First-principles data

formula, space group, system, method, remark, result
an adlayer of CH2CHCH2 on Ir(100), -, 1.19 nm² cell, rev-vdW-DF2, "at best metastable in rev-vdW-DF2; a forced packing, past saturation", "surface work function at 5.9 adsorbates/nm² 4.24 eV; mean Bader partial charge summed over each adsorbate, at 5.9 adsorbates per square nanometer -0.21 e"
"loss of one Br atom from adsorbed MoOBr3 to the surface, forming MoOBr2* and Br*, on Si-terminated Mo5Si3(110)", -, -, rev-vdW-DF2, "the barrier may be too low, as DFT didn't follow the whole path", transition-state Mo–Br bond length for the bond being broken 3.46 angstrom; modulus of the imaginary harmonic frequency of the transition structure on a rigid slab 48 1/cm; net adsorbate charge at the transition state from Bader analysis -1.65 e; ZPE correction to the forward barrier -0.01 eV
θ-Al2O3, C2/m, "O vacancy defect (VO), on the O site with 3 Al neighbours at a mean 1.83 Å, net spin 1 μB at charge +1 and 0 μB at charge 0, in a metastable form at charge 0", DD-r²SCAN, one charge is never the lowest (negative U); such values missed their lab check, "relaxation energy in charge state +1, from the equilibrium geometry of charge state 0 1.70 eV; dimensionless Huang–Rhys coupling constant S for the defect relaxing in charge state +1 from its charge 0 geometry 31; effective vibrational quantum ħΩ at charge +1 along the generalized coordinate Q between charge states +1 and 0 48 meV; relaxation energy in charge state 0, from the equilibrium geometry of charge state +1 1.61 eV; dimensionless Huang–Rhys coupling constant S for the defect relaxing in charge state 0 from its charge +1 geometry 29; effective vibrational quantum ħΩ at charge 0 along the generalized coordinate Q between charge states +1 and 0 49 meV"
Ti2N, P42/mnm, "interstitial Ar, under 1 bar of Ar, if no compound forms", PBEsol on rescaled r²SCAN geometries, not checked against measurements, common logarithm of the equilibrium Ar-to-host atom ratio in solid solution at 100 °C -110.7; common logarithm of the equilibrium Ar-to-host atom ratio in solid solution at 400 °C -64.4; common logarithm of the equilibrium Ar-to-host atom ratio in solid solution at 800 °C -42.9
a shorted capacitor of polar (Pca21) ZrO2 (111) between Ru(0001) electrodes, -, "6 cation planes thick, hcp Ru strained to fit the film, abrupt single-domain model, polarization counted from cubic fluorite, with 1/2 O added and 1/2 H added for each outermost cation at its top interface, at the top electrode", PBEsol with a finer k-mesh on r²SCAN+rVV10 geometries, the same calculation in r2SCAN+rVV10 missed its lab check; includes any change in the interface's bonding, change in electron Schottky barrier height on polarization reversal (P away from minus toward the electrode) -0.33 eV
"(Y, W) co-doped monoclinic ZrO2 (P21/c) with 6.25% Y and 3.12% W on the cation sites", -, "stress-free, one quasi-random Zr29Y2WO64 cell", LDA, not checked against measurements, calculated energy band gap (counting any defect levels) 2.52 eV
first transition state in the aqueous oxidation of the Si-H bond of SiH2(SiH3)-H (a cluster model of silicon) by H2O2 with HF, -, "3 further explicit waters, etchant at 1 mol/L, its parts already together, multistep oxidation; at this point: Si-F forms and 2 H transfers", B3LYP-D4/C-PCM, -, r(Si–H_leaving) 1.482 angstrom; magnitude of the imaginary vibrational frequency 151 1/cm; internuclear distance of the nascent Si–F bond 2.221 angstrom; angle between the forming bond and the leaving-group bond 80 deg
diamond-cubic Ge, Fd-3m, "Si at a substitutional site neighboring Bi at a substitutional site (SiGe–BiGe), at the measured lattice, charge +1, C3v symmetry, local vibrational mode: the highest of 2, 2-fold degenerate", r2SCAN, -, "harmonic vibrational frequency 393 1/cm; harmonic mode frequency ω (64-site supercell, Brillouin zone sampled at one point) 400 1/cm; ω_harm (defect ²⁸Si → ³⁰Si) 382 1/cm"
cluster of 5 Sn atoms on freestanding single-layer MoS2 with one S vacancy per 16 top-layer S sites, -, "lowest form found, unreacted with the surface", r²SCAN+rVV10, this method missed its lab check; each separated part has a vacancy of its own; the program warned about an electronic state, energy required to detach a single atom from the cluster onto the bare surface as an isolated adatom 0.25 eV
B at the Σ17 (410)[001] symmetric tilt grain boundary in fcc Cu, -, one solute atom per 0.79 nm², r2SCAN, only its sign was checked against measurements, "ΔW_sep per solute atom (Rice-Wang), solute at the most stable site of either fracture surface, negative for embrittlement 0.48 eV; change in work of separation per area, solute in the most favourable surface site on either side of the fracture 0.10 J/m^2"
"initially bare Ru(10-10), after adsorbing 17.4 F per nm²", -, 0.92 nm² cell, RPBE//r²SCAN+rVV10, "a rebuilt layer, which a real surface needn't reach; its electronic state is in doubt; r2SCAN+rVV10 missed its lab check on level shifts; r2SCAN+rVV10's magnetism here may be an artefact", surface work function 7.11 eV; work function change relative to the unmodified surface 2.54 eV
zinc-blende BN, -, "interstitial Hf (Hf_i) diffusion, path: the lowest for long-range travel, charge +2", r2SCAN, not checked against measurements, "migration barrier at a hydrostatic volumetric strain of -1.5% 3.843 eV; migration barrier at a hydrostatic volumetric strain of +1.5% 3.906 eV; activation energy for migration in the most favorable orientation, (001) biaxial strain of -2% 4.344 eV; activation energy for migration in the most favorable orientation, (001) biaxial strain of +2% 4.059 eV; migration energy at -1% strain under uniaxial stress along [110], most favorable orientation 4.016 eV; migration energy at +1% strain under uniaxial stress along [110], most favorable orientation 3.826 eV"
a-InGaZnO (In:Ga:Zn = 2:1:2), -, "O atom (bonded to 2 In and 1 Zn; 2.92 Å from the defect) at interstitial H (charge -1; as a hydroxyl; nearest metals Zn at 2.4 Å, In at 2.5 Å, Zn at 2.6 Å, Zn at 3.0 Å and In at 3.0 Å)", r2SCAN, "not checked against measurements; a learned potential made the glass; it may ionize in a larger cell; metals trap two of the electrons, and in HSE06 such forms are almost never as stable as charge +1; includes a lasting rearrangement of the glass; without the cell's charged background, about 0.2 eV higher per unit of positive charge; with the core hole its sign may differ", initial-state oxygen 1s core-electron binding energy minus its mean value in the film without defects -0.78 eV; initial-state O 1s core-level binding energy shift relative to the same atom in the defect-free structure -0.14 eV
pristine GaN(10-10), -, "Ti atom (bonded to 4 Cl, and to 2 N of the surface) of intact adsorbed TiCl4, coverage 1.01 per nm²", r²SCAN on r²SCAN+rVV10 geometries, "partly dissociated, with a bond stretched by over 18%; less sure, as electrons probably drifted into a level that the hole pulls down", Bader charge of Ti with the core hole (hole charge included) 1.68 e; adsorbate Bader electron gain in the core-hole state (overstates charge transfer) 0.89
amorphous InGaZnO4 of low density (4.75 g/cm³), -, "O atom (neighbours Ga at 1.86 Å (which has 4 O), In at 2.11 Å (5 O), In at 2.11 Å (5 O); 2.7 Å from the defect) at an O vacancy holding two H (charge 0; as two H on metals; the missing O was bonded to 2 In, 1 Ga and 1 Zn; nearest metals In at 2.0 Å, Ga at 2.3 Å, Zn at 2.6 Å, In at 2.6 Å and Zn at 3.5 Å)", LAK ΔSCF on r²SCAN geometries, not checked against measurements; a learned potential made the glass; includes a lasting rearrangement of the glass, "E_B(O 1s) − ⟨E_B(O 1s, defect-free film)⟩ 0.18 eV"
"NH2/H-terminated AlN(10-10) (one NH2 on each surface Al, one H on each surface N)", -, "band of the N-H stretch of NH bonded to three Al (one mode per cell) at the reacting site after the step N-H* + N-Hf(NH2)3* → (N)2Hf(NH2)2* + NH3 (earlier: HfCl4 binds at N-H and loses Cl as HCl, then NH3 replaces the grafted group's Cl with NH2, releasing HCl (three times)), 0.9 nm² cell", PBEsol, "not checked against measurements; the product may have lower forms; rough, from few k-points", IR intensity per cell summed over both in-plane directions 41 km/mol
zinc-blende ZnS, -, "Cr at the Zn position (CrZn), in its lowest form at each charge", DD-r²SCAN, not checked against measurements, "Ω_rel for q = -1 with E_F at the valence-band maximum 4.0 Å³; relaxation volume at charge -1, Fermi level at the bottom of the conduction band -5.9 Å³; formation energy shift per percent of tensile biaxial (001) strain, q = -1, at E_F = E_V -16 meV/%; formation energy strain slope, uniaxial tension ∥ [110], q = -1, E_F − E_VBM = 0 -8 meV/%"
"H_i defect in amorphous In-W-Zn oxide, cation ratio In:W:Zn = 3:1:2", -, "charge -1, as a hydroxyl whose O is bonded to Zn at 1.96 Å, In at 2.20 Å, In at 2.52 Å, with the next O 1.58 Å from H", r2SCAN, a learned potential made the glass; this method's wavenumbers just missed their lab check, O-H stretching mode frequency (harmonic) 2710 1/cm; O–H bond length 1.015 angstrom; Bader charge of H 0.61 e
C, Fd-3m, "Mg at a substitutional site neighboring B at a substitutional site (MgC–BC), charge +1, C3v symmetry, local vibrational mode: the only one, 2-fold degenerate", PBEsol at r²SCAN's lattice, -, harmonic vibrational frequency 1359 1/cm
non-crystalline Ga-Zn oxide of metal composition Ga:Zn = 5:1, -, "Zn atom (bonded to 4 O; to 5 O without the defect; 3.13 Å from the defect) at an O vacancy holding one H (charge +1; as H on metal; the missing O was bonded to 3 Ga; nearest metals Ga at 1.8 Å, Ga at 2.3 Å, Ga at 3.1 Å, Zn at 3.1 Å and Ga at 3.5 Å)", LAK on r²SCAN geometries, such values missed their lab check; a learned potential made the glass, ⁶⁷Zn quadrupole coupling constant (C_Q) 27.8 MHz
the gas-phase abstraction TiCpCl3 + GeH3 → TiCpCl2 + GeH3Cl, -, -, PW6B95-D3(BJ)//ωB97X-D3(BJ), the same calculation in ωB97M-V missed its lab check on activation energies, "Δ‡H at 298 K (doublet PES, referenced to separated reactants) -9.0 kJ/mol"
monoclinic ZrO2, P2_1/c, "Y at the Zr position neighboring Si at the Zr position (YZr–SiZr), charge 0, spin 1/2, about C1 symmetry, nucleus: Zr with 7 O at 2.05 to 2.22 Å, 2.19 Å from the atom with the most spin", r²SCAN on HSE06 geometries, "a lower, rearranged state exists", N↑ − N↓ in the atom's Voronoi cell -0.015 electrons
splitting of RuCl2(CO)3* into RuCl2(CO)2* and CO* on the aluminum-terminated (100) face of RuAl already carrying 22.3 adsorbed ruthenium atoms per square nanometer, -, 1.07 nm² cell, rev-vdW-DF2, "the layer has a lower arrangement that the search missed; the barrier may be too high, as the path starts above the reactants' lowest state; the layer rearranges into a lower form than its reference; the layer is metastable", transition-state Ru–C bond length for the bond being broken 2.42 angstrom; modulus of the imaginary harmonic frequency of the transition structure on a rigid slab 108 1/cm; net adsorbate charge at the transition state from Bader analysis -1.14 e; ZPE correction to the forward barrier -0.02 eV
wurtzite ZnO with 8.33% Ca on the cation sublattice, -, "(0001) film at -2% biaxial strain, one quasi-random Zn44Ca4O48 cell, uniform polarization reversal through the layered hexagonal structure", LDA, the same calculation in r2SCAN+rVV10 missed its lab check; real films switch at far lower fields, intrinsic E_c from the steepest slope of the path (forward) 39.3 MV/cm; backward intrinsic coercive field (maximum-slope estimate from the switching path) 39.6 MV/cm
H-terminated Si(111) (one H per surface Si atom), -, "etch step (*Si)2SiI2 → the surface without it + SiI2(g) (SiI2 leaving; once the site has reacted with 1 HI), 1.15 nm² cell", r²SCAN+rVV10, -, ZPE correction to ΔE to the separated products -0.08 eV
wurtzite (B4) ZnO with a bare (10-10) surface, -, "N atom (in H3N2; bonded to 2 H and N, and to Zn of the surface) of the adsorbed product of the step N2H4 → NHNH2* + H* (N2H4 dissociates at a bond to H), coverage 0.75 per nm²", HSE06 ΔSCF on r²SCAN+rVV10 geometries, the product may have lower forms, "N 1s core ionization energy (relative to the vacuum level of the surface with no adsorbate, calibrated using one experimental peak) 405.51 eV"
amorphous form of Ga2O3, -, "O atom (bonded to 3 Ga; 3.77 Å from the defect) at an O vacancy holding one H (charge -1; as H on metal; the missing O was bonded to 3 Ga; nearest metals Ga at 1.9 Å, Ga at 1.9 Å, Ga at 2.0 Å, Ga at 2.6 Å and Ga at 3.2 Å)", r2SCAN, such values missed their lab check; a learned potential made the glass; metals trap two of the electrons, ¹⁷O NMR quadrupolar coupling parameter C_Q 5.01 MHz; asymmetry η_Q of the quadrupole coupling tensor 0.20
a single Co adatom on Re(0001), -, -, transition-state theory on RPBE with r²SCAN+rVV10's prefactor, the same calculation in r2SCAN+rVV10 missed its lab check on barriers, "rate constant k_hop(25 °C) per path, easiest direction 1.3e+08 s⁻¹; rate constant k_hop(100 °C) per path, easiest direction 9.5e+08 s⁻¹; rate constant k_hop(250 °C) per path, easiest direction 9.6e+09 s⁻¹; rate constant k_hop(400 °C) per path, easiest direction 3.4e+10 s⁻¹"
α-cristobalite SiO2(101) surface with 4.9 single silanols/nm², -, "etch step (*CH2)(*O)2SiF + H(g) → (*CH2)(*O)SiHF + *O• (H• breaking the Si-O back bond, from the Si side; CH2 in place of one of the site's O neighbours), 1.63 nm² cell", HSE06-D3(BJ)//r²SCAN+rVV10, -, "calculated energy gap E_g of the thin slab with its surface states prior to the reaction 7.74 eV; slab HOMO energy vs. vacuum before the reaction step -9.10 eV; E_LUMO (slab, before reaction, vs. vacuum) -1.35 eV; calculated band gap of the thin slab with adsorbed products, including surface states 2.87 eV"
reaction Rh(cod)(Cp)* + O* → Rh(cyclo[CH2CH2CHCHCH2CHCHCH])(Cp)* + OH* on Rh(100), -, "cod: 1,5-cyclooctadiene", harmonic transition-state theory on RPBE//rev-vdW-DF2, "a lower path, on which other bonds change too, may exist", "log10 of the forward rate coefficient in s⁻¹ per surface site at 200 °C, for unit coverages of the reactants -5.0; log10 of the forward rate coefficient in s⁻¹ per surface site at 300 °C, for unit coverages of the reactants -1.9; log10 of the forward rate coefficient in s⁻¹ per surface site at 400 °C, for unit coverages of the reactants 0.3"
monoclinic HfO2, -, "Lu at the Hf position neighboring F at the O position (LuHf–FO), charge -1, spin 1/2, on the O site with 3 Hf at a mean 2.08 Å, about C1 symmetry, nucleus: Hf with 7 O at 2.05 to 2.24 Å, 3.38 Å from the atom with the most spin", PBEsol on HSE06 geometries, -, N↑ − N↓ in the atom's Voronoi cell 0.038 electrons
beta-Si3N4, P63/m, "B on Si's site next to O on N's site, on the N site with 3 Si neighbours at a mean 1.74 Å, net spin 1 μB at charge -1 and 0 μB at charge -2, in a metastable form at charge -1", r²SCAN + one-dimensional multiphonon theory with HSE06 coupling, "one charge is never the lowest (negative U); the pair isn't bound at some charges; such values missed their lab check badly, and real capture can be far faster", "electron capture cross-section σ_n at 300 K via direct multiphonon emission, defect charge q = -1 before capture 2.7e-17 cm²"